formula & system & functional & remark & solute binding energy at the most stable site relative to a substitutional site in bulk RuAl, negative if bound [eV] \\
\hline
Sn substituting for Al at the Σ3 (111)[1-10] symmetric tilt grain boundary in CsCl-type RuAl & one solute atom per 0.62 nm² & RPBE & not checked against measurements & -0.29 \\